DFT results

SOGGA run on NbPdCu4 (F-43m), Mn substituting for Nb, 1 in 4 (remark: doubtful: it includes the strain energy of another functional's geometry) finished: substitution energy = 0.7 eV
TM run on Y2PtSi3 (P6/mmm), Cu_Pt, 1 of 4 replaced finished: substitution energy = 1.6 eV